First-principles data

When a vacancy of Si next to interstitial Li in diamond cubic Si (Fd-3m) (charge +1, spin 1, about C3v symmetry) is calculated with PBEsol on HSE06 geometries (remark: such values missed their lab check; not corrected for spin contamination), the zero-field splitting D (spin-spin part only) is 607 MHz and the size of the zero-field splitting E (spin-spin part only) is 0.00 MHz.